Simulation summary

r2SCAN+rVV10 gives the band of the Mo-Cl stretch of Cl bonded to Mo (one mode per cell) at the reacting site after the step O-MoCl4* + BEt3 → O-MoEtCl3* + BEt2Cl (earlier: MoCl5 binds at O-H and loses Cl as HCl) on α-cristobalite SiO2(101) with 4.9 single silanols per nm² (1.6 nm² cell) (remark: such values missed their lab check in r2SCAN+rVV10; the product may have lower forms; less sure, as it couples to atoms that were held) a harmonic frequency of 335 cm^-1 and an ω_harm (D in place of H) of 328 cm^-1.